{"compound": "NO on the mixed cobalt/silicon-terminated CoSi₂ (110) surface", "method": "RPBE//rev-vdW-DF2", "remark": "the same calculation in rev-vdW-DF2 missed its lab check", "adsorption energy (negative values indicate binding) [eV]": -1.78, "formation energy taking NH₃(g), H₂O(g) and H₂(g) as reference states [eV]": 2.31}